compound & symmetry & theory & states at the Fermi level [per eV per atom] \\
\hline
rhombohedral rubidium cerium chromium selenide Rb3Ce3CrSe8 & R-3m & r²SCAN+rVV10 & 0.93 \\
Sr5Si2As6 & Pbam & r²SCAN+rVV10 & 0.018 \\
tetragonal BaCa4Au5 intermetallic & P4/mmm & DFT (r2SCAN) & 0.63 \\
Y3Ni7Ge4 & C2/m & DFT (r2SCAN) & 0.62 \\
orthorhombic Ca2Rh2Zn intermetallic & Immm & DFT (r2SCAN) & 0.43 \\
orthorhombic Ta4W3Rh intermetallic & Pmmm & DFT (r2SCAN) & 0.55 \\
tetragonal yttrium palladium zinc silicide Y2Pd3ZnSi4 & P-4m2 & DFT (r2SCAN) & 0.28 \\
monoclinic Ca2PaIr2 intermetallic & C2/c & DFT (r2SCAN) & 0.44 \\
orthorhombic niobium manganese boride NbMnB3 & Cmcm & DFT (r2SCAN) & 0.27 \\
Y3AgIn2 & P4/mmm & DFT (r2SCAN) & 0.59 \\
trigonal strontium manganese gallium oxide Sr3Mn2GaO9 & P-3m1 & r²SCAN+U & 0.21 \\
tetragonal SrY3Ag4 intermetallic & P4/mmm & DFT (r2SCAN) & 0.66 \\